PBE+D3 predicts that Sr2CdP2 (strontium cadmium phosphide) in Ibam (on the lattice of Sr2ZnP2) has a theoretical E_gap of 0.73 eV.